Simulation summary

* Sn<sub>2</sub>BeMgP<sub>4</sub> (123) (space group I-4, #82): DFT-r2SCAN (remark: may be polar) surface energy γ 1.0 J/m^2